Computed values

Crystal, Space group, System, Functional, Substitution energy E_sub [eV]
Ba2CuO3, "Immm, No. 71", "Zn_Cu defect, 1/5 substitution", PET-MAD-S 1.6 (machine-learned potential), -0.9
Fr2CdTe2, Ibam, "In substituting for Cd, 1 in 6", HSE06 hybrid DFT, 1.0
Na2GeS3, "P2_1/c, No. 14", "Te_S defect (5-fold site), 1/12 substitution", HSE06 hybrid DFT, 0.8
CaAl2B2O7, "R32, No. 155", "In_Al defect, 1/8 substitution", SG4, 4.4